Calculated properties

Compound & Space group & Case & Theory & Remark & Result & lab value \\
\hline
cubic KSb$_2$ & Fd$\bar{3}$m, #227 & - & PBEsol+D3(BJ) & doubtful: it includes the strain energy of another functional's geometry & formation energy from the elements -0.27 eV per atom & - \\
Hf2Nb3N5 & R-3m & - & PET-MAD-S 1.6 (machine-learned potential) & - & bulk modulus K 231 GPa & - \\
orthorhombic Ge$_3$O$_8$Ti & Pmmm, #47 & - & DFT-PBE & - & formation energy from the elements -1.97 eV per atom & - \\
trigonal Cd$_5$S$_2$Se$_4$Zn & P3m1, #156 & - & PET-OMat-S (machine-learned potential) & without LO-TO splitting & ω$_{max}$(Γ) 277 cm⁻¹ & - \\
monoclinic AlAs$_6$Ga$_3$In$_2$ & Cm, #8 & - & HSE06@PBE & - & calculated lowest direct band-gap energy E$_{dir}$ 0.789 eV & - \\
rhombohedral ordered Sn$_{0.2}$Ge$_{0.8}$Se & R3m, #160 & - & DFT-PBEsol & - & V/N 22.7 Å^3/atom & - \\
orthorhombic Ag$_2$Bi$_2$O$_3$S & Imm2, #44 & - & PBE+D3(BJ) & without LO-TO splitting & ω$_{max}$(Γ) 380 cm⁻¹ & - \\
cubic CdGeNa$_2$ & F$\bar{4}$3m, #216 & - & DFT (LDA) & - & formation energy from the elements -0.16 eV per atom & - \\
tetragonal Al$_2$BaHfO$_6$ & P4/mmm, #123 & - & DFT (r2SCAN) & doubtful: it includes the strain energy of another functional's geometry & formation energy from the elements -3.17 eV per atom & - \\
VS2 & - & sheet, +2.4% biaxial strain in its plane & DFT-PBEsol & - & work function Φ 5.56 eV & - \\
Ge3Si5 & Amm2 & -0.8% uniaxial strain along [010] & GFN1-xTB (tight binding) & - & V/N 22.7 Å^3/atom & - \\
tetragonal Fe$_2$NiPt & P4mm, #99 & - & MACE-MPA-0 (machine-learned potential) & - & V/N 12.9 Å^3/atom & - \\
tetragonal AuSn$_3$ & I4/mmm, #139 & - & DFT-PBEsol & - & calculated bandgap 0.00 eV & - \\
CdGeO2 & P4/nmm & - & rev-vdW-DF2 & - & calculated bandgap 1.32 eV & - \\
NiNbMo2 & Fm-3m & - & DFT (r2SCAN) & doubtful & average Fermi velocity 2.270 10⁵ m/s & - \\
B$_2$InN$_3$ & - & ultrathin sheet & hybrid DFT (HSE06) & - & calculated lowest direct band-gap energy E$_{dir}$ 4.397 eV & - \\
trigonal SSe$_3$VW & P3m1, #156 & - & LDA (VWN) & - & magnetic moment per atom 0.10 Bohr magnetons per atom & - \\
monoclinic V$_2$W$_3$ & C2/m, #12 & +3.6% uniaxial deformation along [001] & LAK & - & calculated bandgap 0.00 eV & - \\
cubic BaO$_3$Ti & - & - & DFT-PBEsol & - & average electron effective mass 0.57 mₑ & BaO3Ti (P4mm): electron mass = 6.5 m_e (n-type) \\
InAl2BAs4 & P3m1 & - & DFT (r2SCAN) & - & V/N 22.0 Å^3/atom & - \\
trigonal MgO$_3$Zn$_2$ & P$\bar{3}$m1, #164 & - & rigid-ion Morse (force field) & - & V/N 9.2 Å^3/atom & - \\
TiTaNbC3 & Pm & +4.5% shear strain between [001] and [100] & DFT (r2SCAN) & - & N(E) within ~0.4 eV of E$_F$ 0.309 states/eV per atom; strain energy 16.46 meV atom⁻¹; shear stress τ 10.56 GPa & - \\
tetragonal BiIn$_2$Sb & P4mm, #99 & - & revPBE+D3(BJ) & doubtful & N(E) within ~0.2 eV of E$_F$ 0.327 states/eV per atom & - \\
trigonal AgCuIr & P3m1, #156 & same cell size and shape as CoAgCu & DFT-PBEsol & - & N(E) within ~0.2 eV of E$_F$ 0.675 states/eV per atom & - \\
orthorhombic Co$_3$RuSi$_8$ & Cmmm, #65 & - & DFT-PBE & - & N(E) within ~0.4 eV of E$_F$ 0.420 states/eV per atom; G$_{VRH}$ 48.18 GPa; VRH Young's modulus 132.5 GPa & - \\
MoO$_3$ & - & ultrathin sheet & PBE0@PBE & - & calculated lowest direct band-gap energy E$_{dir}$ 4.829 eV & - \\
HfZrSSe3 & P3m1 & -0.75% biaxial strain in the (0001) plane & PBE+D3(BJ) & without LO-TO splitting & ω$_{max}$(Γ) 319 cm⁻¹ & - \\
tetragonal CaCl$_2$H$_2$Na$_2$ & P4/mmm, #123 & - & r2SCAN+D3(BJ) & - & harmonic average of the effective mass of holes over crystal directions 1.145 mₑ & - \\
PbVO3 & P4mm & spins alternating (001) planes & DFT (LDA) & doubtful: it includes the strain energy of another functional's geometry & energy relative to the ferromagnetically initialized configuration 24.42 meV per V atom & - \\
orthorhombic ordered GeS$_{0.5}$Se$_{0.5}$ & Pmn2$_1$, #31 & biaxially strained by +3% in the (010) plane & rev-vdW-DF2 & - & strain energy 10.31 meV atom⁻¹; average in-plane stress (tensile positive) 2.378 GPa & - \\
Pb2SSe & R-3m & started as Cm & WC & doubtful: it includes the strain energy of another functional's geometry & total-energy difference E − E_R$\bar{3}$m -0.01 meV atom⁻¹ & - \\
rhombohedral CaCdGe$_2$Li$_4$ & R$\bar{3}$m, #166 & biaxially strained by +1% in the (0001) plane & DFT-PBE & - & lattice parameter a 4.678 Å; c-axis lattice parameter 23.17 Å; density 3.693 g cm⁻³; mean nearest-neighbour distance 2.755 Å; minimum distance from Li to its nearest neighbors 2.638 Å; d$_{max}$ from Li to its first coordination shell 3.270 Å & - \\